Simulation summary

At the r²SCAN+U level, NH4VP2O7 (P21/c) shows an average Bader charge of N of -1.17 e, an average Bader charge of H of 0.50 e, an average Bader charge of V of 2.08 e, an average Bader charge of P of 3.89 e and an average Bader charge of O of -1.53 e.
According to r2SCAN, tetragonal CuHg2AlS4 (I-4) has a V_zz(Cu) of -0.68 ×10²¹ V/m², an EFG asymmetry (Cu) of 0.00, an absolute value of the nuclear quadrupole coupling constant of copper of 3.59 MHz, a highest pure quadrupole resonance frequency of copper of 1.80 MHz, a V_zz(Al) of -0.28 ×10²¹ V/m² and an EFG asymmetry (Al) of 0.00.
At the r2SCAN level, LaRhZnIn3 (Pmma) shows a L* (CIELAB colour) of 81, a redness (a*) of -2, a b* coordinate in CIELAB colour space of 8 and a CIELAB chroma C* of 8.
According to r2SCAN, monoclinic La12Cu6O25 (C2) has a B/G of 2.21, a longitudinal wave speed c_L of 5.73 km/s, a transverse sound velocity of 3.04 km/s, an average elastic wave velocity v_m of 3.40 km/s, a Debye temperature (Θ_D) of 427 K and a κ_ph,min of 1.2 W m⁻¹ K⁻¹.
According to r²SCAN+rVV10 shifted to the HSE06 gap, C11H10N4O3S2 (P-1) has a refractive index in the long-wavelength limit of 1.83, an ε_inf of 3.36, an index of refraction n for 589 nm light of 1.90, an optical birefringence (λ → ∞) of 0.469, a 589 nm birefringence of 0.578 and an Abbe value of 14.
According to r2SCAN, Ca3CuGa3 (C2/m) has a 3d-projected local density of states at the Fermi level per eV per calcium atom of 0.49, a 3d-projected local density of states at the Fermi level per eV per copper atom of 0.12, a 4s-projected local density of states at the Fermi level per eV per gallium atom of 0.034 and a 4p-projected local density of states at the Fermi level per eV per gallium atom of 0.82.
According to r2SCAN, BaGaNbO5 (C2/c) (remark: elastically unstable) has an elastic modulus c46 of 21.0 GPa.
At the r2SCAN level, hexagonal Ca3Ge5 (P-62m) shows a spectral width of the hyperbolic regime of 0.00 eV and an average interband ε₂ between 800 and 2500 nm of 13.
According to r²SCAN+U, monoclinic CrSn(SO4)2 (C2/m) has an electron effective mass m_n* (density of states) of 5.2 m_0, an effective DOS N_c (T = 300 K) of 3e+20 cm^-3, an energy difference from the first conduction band to the next with the same spin of 0.35 eV, an effective mass (holes) of 13 m_0, a valence-band density-of-states effective mass of 9.1 m_0 and an effective valence band density of states (300 K) of 6.9e+20 cm^-3.
According to r2SCAN, tetragonal FeRu5Al4 (P4/mmm) has an average volume per atom of 13.2 Å3/atom.
At the r2SCAN level, orthorhombic Na11Zn2O8 (Pmm2) shows a N(E_F) of 0.34 per eV per atom.
According to r²SCAN+rVV10, triclinic C8H8HoNO9 (P-1) has an elastic modulus c11 of 44.1 GPa, an elastic modulus c12 of 15.6 GPa, an elastic modulus c13 of 22.2 GPa, an elastic modulus c22 of 63.1 GPa, an elastic modulus c23 of 37.6 GPa and an elastic modulus c33 of 88.6 GPa.
According to r²SCAN+rVV10, orthorhombic SrCaMgSbAs (Cmc2_1) has an energy separation between the two highest valence bands of 0.01 eV.
At the r²SCAN+rVV10 shifted to the HSE06 gap level, trigonal RbLiTcBr6 (P-31c) shows an ordinary index n_o at 589 nm (E ⊥ c) of 2.09 and a refractive index along the c axis at 589 nm of 2.03.
At the r²SCAN+rVV10 level, C20H28Cu3N4O16 (P-1) shows a minimum nitrogen–copper bond distance d_min of 1.98 angstrom.
At the r2SCAN level, rhombohedral YRh4Ga3 (R-3m) shows a Bader volume averaged over Y sites of 12.9 Å^3, a Bader volume averaged over Rh sites of 17.8 Å^3 and a Bader volume averaged over Ga sites of 12.2 Å^3.